With r²SCAN, we obtain for F7 K3 Mg2 (I4/mmm) a hole mass (in the ab plane) of 9.1 m_e and a hole mass (along c) of 8.9 m_e.
Calculations on zinc monoselenide (R3m) with r²SCAN shifted to the HSE06 gap yield a calculated onset above band gap of 0.04 eV, an onset of direct absorption at 10 per μm of 3.85 eV, a direct absorption at 589 nm of 0.00 per μm and an efficiency of an ideal solar cell 0.5 μm thick by direct absorption of 12.4 %.
With HSE, we obtain for Al2 Ba1 P4 Sr2 (C2/m) a calculated least direct gap of 1.19 eV and a calculated band gap with spin-orbit coupling of 0.99 eV.
With r²SCAN, we obtain for Ge2 Ir1 Sr1 (Cmcm) a states at Fermi level with spin-orbit coupling of 0.42 per eV per atom.